When Ba2InO3Cl (space group P4/nmm) is calculated with r2SCAN+rVV10, the net spin moment is 0.00 μB per atom.

We ran r2SCAN+rVV10 on HfGe (space group Pnma) and found that its net spin moment is 0.00 μB per atom.

When Rh6CaSi3As (space group P-6m2) is calculated with r2SCAN, the net spin moment is 0.00 μB per atom.

When Gd2CaTe4 (space group C2/m) is calculated with r2SCAN, the net spin moment is 0.00 μB per atom.

When GaNb3Si (space group Cmmm) is calculated with r2SCAN, the net spin moment is 0.00 μB per atom.

When Ni2HfSi3 (space group I4/mmm) is calculated with r2SCAN, the net spin moment is 0.00 μB per atom.

We ran r2SCAN on Ga3Cu5Sc2 (space group Cmc2_1) and found that its net spin moment is 0.00 μB per atom.

When AlInPd2 (space group Fm-3m) is calculated with r2SCAN, the net spin moment is 0.00 μB per atom.

When skutterudite Ir2Sn3Te3 is calculated with r2SCAN, the net spin moment is 0.00 μB per atom.

When TaMnO4 (space group P2/c) is calculated with r2SCAN, the net spin moment is 0.00 μB per atom.

When LuZr2N3 (space group Immm) is calculated with r2SCAN, the net spin moment is 0.00 μB per atom.

We ran r2SCAN+rVV10 on Pd2NiTe2 (space group Ibam) and found that its net spin moment is 0.00 μB per atom.

We ran r2SCAN on PdNa2C2 (space group P-3m1) and found that its net spin moment is 0.00 μB per atom.

When Na3InS3 (space group C2/c) is calculated with r2SCAN, the net spin moment is 0.00 μB per atom.

When Bi4Nd5Te (space group I4/m) is calculated with r2SCAN+rVV10 (remark: 4f moments left out), the net spin moment is 0.00 μB per atom.

We ran r2SCAN on Be2MgSe3 (space group Cmc2_1) and found that its net spin moment is 0.00 μB per atom.

We ran r2SCAN on Ba3RhC3N3 (space group P6_3/m) and found that its net spin moment is 0.00 μB per atom.

When Co2HfPa (space group I4/mmm) is calculated with r2SCAN, the net spin moment is 0.00 μB per atom.

When GaCo5B2 (space group Immm) is calculated with r2SCAN, the net spin moment is 0.75 μB per atom.

When Zn2SiTe4 (space group I-4) is calculated with r2SCAN+rVV10, the net spin moment is 0.00 μB per atom.

We ran r2SCAN on In3Ir2Ti3 (space group P-62m) and found that its net spin moment is 0.00 μB per atom.

When CrK2O3 (space group Cmc2_1) is calculated with r2SCAN+U (remark: the magnetic order is undecided), the net spin moment is 0.33 μB per atom.

When Ag2SiS3 (space group Cmc2_1) is calculated with HSE06, the net spin moment is 0.00 μB per atom.

We ran HSE06 on palmierite-type V2Pb3O8 and found that its net spin moment is 0.00 μB per atom.